Computed values

rev-vdW-DF2 predicts that single Sr atom on free-standing monolayer 1H-TaS2 with a single Ta vacancy (remark: the same calculation in r2SCAN+rVV10 missed its lab check) has an E_f of the penetration transition state (μ_Sr = bulk Sr) of -2.85 eV and a transition-state energy for passing through the sheet, relative to an adatom on the pristine sheet of 0.31 eV.